{"formula": "CsTl₃Br₈", "sg": "P-3m1, no. 164", "xc": "HSE06", "calculated band gap [eV]": 2.29}
{"formula": "K₃In₂RhO₆", "sg": "C2/m, no. 12", "xc": "HSE06", "calculated band gap [eV]": 3.33}
{"formula": "V(CO₃)₂", "sg": "P-1, no. 2", "xc": "HSE06", "calculated band gap [eV]": 2.67}
{"formula": "K₃ZnCl₅", "sg": "I4/mcm, no. 140", "xc": "HSE06", "calculated band gap [eV]": 5.70}
{"formula": "Na₄PaNp₃N₈", "sg": "R-3m, no. 166", "xc": "HSE06", "calculated band gap [eV]": 1.80}
{"formula": "C₁₂H₁₀CuN₁₂", "sg": "P-1, no. 2", "xc": "HSE06", "calculated band gap [eV]": 3.76}
{"formula": "Cs₃KTl₂Br₆", "sg": "C2/m, no. 12", "xc": "HSE06", "calculated band gap [eV]": 4.41}
{"formula": "C₁₀H₁₀N₄O", "sg": "P-1, no. 2", "xc": "HSE06", "calculated band gap [eV]": 3.84}
{"formula": "Tl2Sc2TeS6", "sg": "C2/m", "xc": "HSE06", "calculated band gap [eV]": 1.89}
{"formula": "La₂Zn₄InSi₃", "sg": "P-4m2, no. 115", "xc": "r²SCAN", "calculated band gap [eV]": 0.00}
{"formula": "Na₂TmWO₄(PO₄)", "sg": "Ibca, no. 73", "xc": "HSE06", "remark": "4f levels left out", "calculated band gap [eV]": 6.48}
{"formula": "wurtzite-stannite Ag₂HgSnS₄", "experiment": "band gap = 1.32 eV (wurtzite-stannite)", "xc": "HSE06", "calculated band gap [eV]": 1.03}
{"formula": "Cu₂Mg₃Si₄O₁₄", "sg": "C2/c, no. 15", "xc": "HSE06", "calculated band gap [eV]": 2.15}
{"formula": "SmPtP", "sg": "P-6m2, no. 187", "xc": "HSE06", "remark": "4f levels left out", "calculated band gap [eV]": 0.00}
{"formula": "Mg₂FeO₃", "sg": "P-1, no. 2", "xc": "HSE06", "calculated band gap [eV]": 3.18}
{"formula": "C₂₀H₁₃ClO₂S", "sg": "P-1, no. 2", "xc": "r²SCAN+rVV10", "calculated band gap [eV]": 2.71}
{"formula": "Fr₂LiAcBr₆", "sg": "Fm-3m, no. 225", "xc": "HSE06", "calculated band gap [eV]": 5.36}
{"formula": "VMoRh", "sg": "P4/nmm, no. 129", "xc": "r²SCAN", "calculated band gap [eV]": 0.00}
{"formula": "Fe₂Ti₂O₇", "sg": "C2/m, no. 12", "experiment": "Fe2Ti2O7 (phase not stated): optical gap = 2.5 eV", "xc": "r²SCAN+U", "calculated band gap [eV]": 2.66}
{"formula": "Ca₂Pd₂Bi₃", "sg": "C2/m, no. 12", "xc": "r²SCAN+rVV10", "calculated band gap [eV]": 0.00}
{"formula": "CsTlNbCl₆", "sg": "C2/c, no. 15", "xc": "HSE06", "calculated band gap [eV]": 1.56}
{"formula": "UVCl₆", "sg": "C2/m, no. 12", "xc": "r²SCAN+U+rVV10", "calculated band gap [eV]": 0.90}
{"formula": "AgSnSbS₄", "sg": "Imma, no. 74", "xc": "HSE06", "calculated band gap [eV]": 0.43}
{"formula": "GaSbS₃", "sg": "P2₁/c, no. 14", "xc": "HSE06", "calculated band gap [eV]": 2.68}
{"formula": "LiTaO3", "sg": "P4/mbm", "experiment": "LiTaO3 (R3c): band gap = 4.7 eV", "xc": "r²SCAN", "calculated band gap [eV]": 2.92}
{"formula": "Fr₂CaH₄", "sg": "I4/mmm, no. 139", "xc": "HSE06", "calculated band gap [eV]": 3.69}
{"formula": "LiTlSeO4", "sg": "P63", "xc": "r²SCAN", "calculated band gap [eV]": 4.56}
{"formula": "Ba₂Au₇In", "sg": "P-4m2, no. 115", "xc": "HSE06", "calculated band gap [eV]": 0.00}
{"formula": "Tl₄Ce₃PuSe₈", "sg": "R-3m, no. 166", "xc": "HSE06", "calculated band gap [eV]": 1.95}
{"formula": "Ir₂S₂BrCl", "sg": "Pmm2, no. 25", "xc": "HSE06", "calculated band gap [eV]": 1.15}
{"formula": "Sr₂Pt₇", "sg": "R-3m, no. 166", "xc": "r²SCAN", "calculated band gap [eV]": 0.00}
{"formula": "PdSiSe", "sg": "Pca2₁, no. 29", "xc": "r²SCAN", "calculated band gap [eV]": 0.24}